Computed values

## Ru(0001), with a quarter layer of O in hcp hollows (2×2), surface Ru atom (bonded to H and 9 Ru, and to C of the adsorbate; 1.2 Å below the adsorbate-free surface's top heavy atom) beside intact adsorbed Pt(MeCp)Me3, coverage 0.99 per nm²
r²SCAN+rVV10 results
remark: partly dissociated, with a bond stretched by over 18%
d(Ru–H): 1.91 angstrom
shortest Ru–Ru bond length: 2.57 angstrom
d_max(Ru–Ru): 2.72 angstrom
surface–adsorbate Ru–C bond length: 2.47 angstrom

## bare RuAl(110), surface Ru atom (bonded to H, 6 Al and 4 Ru, and to S of the adsorbate; 0.1 Å above the adsorbate-free surface's top heavy atom; one of 2 alike) beside reacted H2S (split into S (on Al and Ru) and 2 × H (on Ru)), coverage 1.00 per nm²
r²SCAN+rVV10 results
remark: other products may be lower
d(Ru–H): 1.80 angstrom
length of the shortest ruthenium–aluminum bond: 2.56 angstrom
distance from Ru to its farthest bonded Al neighbor: 2.69 angstrom
shortest Ru–Ru bond length: 2.94 angstrom
d_max(Ru–Ru): 3.06 angstrom
surface–adsorbate Ru–S bond length: 2.29 angstrom